First-principles data

As measured, unstrained ZnO (wurtzite, P63mc) has a hole mass of 0.58 m_e. SCAN+rVV10 predicts that wurtzite ZnO (P63mc) (+2.4% biaxial strain in the (10-10) plane, other dimensions held) has a hole eff. mass (directional harmonic avg.) of 0.539 m_0, an E(ε) − E(0) of 13.42 meV atom⁻¹ and an average of the two in-plane principal stresses (tension taken as positive) of 7.285 GPa.
r2SCAN meta-GGA predicts that PtS (platinum(II) sulfide) (P42/mmc) (+1.5% biaxial strain in the (001) plane) (remark: doubtful) has a hole eff. mass (directional harmonic avg.) of 0.481 m_0.
DFT (PBEsol) predicts that ordered Zr0.75Ti0.25O2 (P-43m) (at 5 GPa) has a hole eff. mass (directional harmonic avg.) of 2.216 m_0.
r2SCAN meta-GGA predicts that BaHSb (P1) (+3% biaxial strain in the (010) plane, other dimensions held) has a hole eff. mass (directional harmonic avg.) of 0.608 m_0.
r2SCAN+D3(BJ) predicts that ScSiTe3 (P-31m) has a hole eff. mass (directional harmonic avg.) of 0.302 m_0, a G_VRH of 17.20 GPa, a Hill Young's modulus EH of 42.20 GPa, a C11 of 80.55 GPa and a C12 of 18.18 GPa.
r2SCAN meta-GGA gives Au2Se3Si (Cmc21) a hole eff. mass (directional harmonic avg.) of 0.786 m_0 and a median of the optical transition energies of 5.020 eV.
rev-vdW-DF2 predicts that OSe2 (C2) has a hole eff. mass (directional harmonic avg.) of 1.159 m_0, a G_VRH of 12.21 GPa, a Hill Young's modulus EH of 32.12 GPa, a Poisson's ratio (Hill) of 0.315 and a polycrystalline longitudinal sound velocity of 2.990 km/s.
r2SCAN+rVV10 gives C6H4ClNO2 (P-1) (at 1.5 GPa) a hole eff. mass (directional harmonic avg.) of 2.665 m_0.
GLLB-SC predicts that AuCl3 (gold(III) chloride) (P21/c) (at 8 GPa) (remark: doubtful) has a hole eff. mass (directional harmonic avg.) of 1.146 m_0.
r2SCAN+rVV10 predicts that LiYRhSb (F-43m) has a hole eff. mass (directional harmonic avg.) of 0.269 m_0.
DFT-LDA gives ordered Al0.8Ga0.2Sb (I-4) a hole eff. mass (directional harmonic avg.) of 0.157 m_0.
r2SCAN meta-GGA predicts that a 2D form of Mo2S2SeTe (remark: doubtful) has a hole eff. mass (directional harmonic avg.) of 0.638 m_0.
HSE06 hybrid DFT gives BrIRb (Cm) (on the lattice of CsIBr) (remark: doubtful) a hole eff. mass (directional harmonic avg.) of 0.361 m_0.
DFT (PBEsol) gives molybdenum gallium fluoride (MoGaF6) (Fm-3m) (remark: doubtful) a hole eff. mass (directional harmonic avg.) of 4.667 m_0.
r2SCAN+D3(BJ)-ATM predicts that C10H10Br4N2Zn (P21/c) (remark: doubtful) has a hole eff. mass (directional harmonic avg.) of 9.226 m_0.
r2SCAN+rVV10 predicts that ordered SnSe0.5Te0.5 (Pmn21) has a hole eff. mass (directional harmonic avg.) of 0.191 m_0.